First-principles data

We ran r2SCAN on ScTaBe2B2 (P63/mmc) and found that its V/N is 11 A^3/atom. When FeLi3O5Pt (P21/m) is calculated with r2SCAN+U, the V/N is 9 A^3/atom.